DFT results

GaBAsSb (R3m), +0.8% biaxial strain in the (0001) plane | HSE06@PBE | computed bandgap energy: 1.26 eV
Li2AuSn (F-43m), on the lattice of Li2CuSn | DFT (r2SCAN) | computed bandgap energy: 0.00 eV
GaAlAs2 (P3m1) | GW (G₀W₀@PBE) | computed bandgap energy: 1.49 eV
ZrTiC (R3m) | DFT-PBEsol | computed bandgap energy: 0.00 eV